Simulation summary

| Formula | Space group | System | Method | Result |
|---|---|---|---|---|
| tetragonal RhPdP | P4/nmm | constrained to the RhPdAs lattice | LDA | DOS within ~0.2 eV of EF 0.171 states/eV per atom |
| tetragonal V4WIr5 | P4/mmm | - | TM | DOS within ~0.2 eV of EF 0.968 states/eV per atom |
| LaPt2SbAs | P4/nmm | - | r²SCAN | DOS within ~0.2 eV of EF 0.296 states/eV per atom |
| orthorhombic Co4PtCu | Pmm2 | - | GGA-PBEsol | DOS within ~0.2 eV of EF 0.964 states/eV per atom; spin polarization around the Fermi energy -62.97 %; maximum atom-resolved spin moment 1.754 μB |